Calculated properties

Q: What does DFT (PBEsol) give for Cs3Cu2I (space group P4/mmm) (at the lattice parameters of Cs3Au2I)?
A: The elastic constant C44 is 7.43 GPa.

Task: estimate the DFT (PBEsol) result for Cu12Sn3Sb (space group Fmm2).
Answer: computed energy band gap 0.0 eV

Q: What does DFT (PBEsol) give for SrPtTeO6 (space group P312) (remark: without LO-TO splitting)?
A: The highest Γ-point phonon frequency is 659 cm⁻¹.

Task: estimate the r²SCAN+D4 result for CsUO3Br (space group P21/m) (+3% uniaxial strain along [010]).
Answer: computed energy band gap 2.1 eV

Task: estimate the r2SCAN meta-GGA result for Mg4SnSe5 (space group R-3m).
Answer: D_calc 4.640 g/cm³, mean NN distance 2.772 Å, length of lattice vector a 3.935 Å, unit-cell parameter c 48.90 Å and average Mg-site bond length (6 nearest neighbors) 2.752 Å

Task: estimate the vdW-DF3-opt1 result for Hf2Pd2GaBi (space group P-4m2) (remark: doubtful: the gap is so narrow that the bands may be inverted).
Answer: electron effective mass 0.33 m₀

Task: estimate the r2SCAN meta-GGA result for Al6AsP5 (space group Cm) ([001] axis strained uniaxially by +1%).
Answer: harmonic average of the effective mass of holes over crystal directions 0.359 m₀, total energy per atom referenced to zero strain 0.845 meV atom⁻¹ and uniaxial stress (+ tensile, − compressive) 1.325 GPa

Task: estimate the r²SCAN+rVV10 result for MoPt3S8 (space group C2/m) (remark: not the ground state).
Answer: density of states within about 0.4 eV of the Fermi energy 0.182 states/eV per atom, spin polarization around the Fermi energy 61.89 % and largest on-site spin moment 1.499 Bohr magnetons